| Compound | Case | Method | Remark | Result |
|---|---|---|---|---|
| an O vacancy near the interface of amorphous Al2O3 on amorphous InGaZnO4 | 0.4 Å into the amorphous Al2O3 from interface 2, at a site bonded to 2 Al + 2 In | TASK | one site in one model; a metastable level in HSE06; the same calculation in HSE06 missed its lab check | thermodynamic charge-state transition energy (+1/0) measured from the valence band top of amorphous InGaZnO$_4$ 1.83 eV |
| an O vacancy with added 2 H near the interface of amorphous SiO2 on amorphous InGaZnO4 (model 2) | 0.4 Å into the amorphous SiO2 from interface 1 | r²SCAN | one site in one model; one charge is only metastable; includes a wider rearrangement of the stack; the same calculation in HSE06 missed its lab check | thermodynamic charge-state transition energy (+2/0) measured from the valence band top of amorphous InGaZnO$_4$ 2.06 eV |